First-principles data

Q: What does r2SCAN+rVV10 give for the reaction Mg-O-H* + GaMe3 → Mg-O-GaMe2* + CH4 (next cycle's ligand exchange; following O-H* + MgCp2 → O-Mg(C5H5)* + CpH and then O-Mg(C5H5)* + H2O → O-Mg(OH)* + CpH; the grafted Mg is bonded to two O and one OH of the surface) on α-cristobalite SiO2(101) with 4.9 single silanols per nm² (1.63 nm² cell) (remark: the starting surface has a lower form)?
A: The ε$_{HOMO}$ of the starting slab relative to the vacuum level is -7.20 eV, the energy of the slab's lowest unoccupied state relative to the vacuum level before reaction is -1.58 eV and the transition-state shift in the cell's outward dipole with respect to the surface before the reaction step is -0.06 e Å.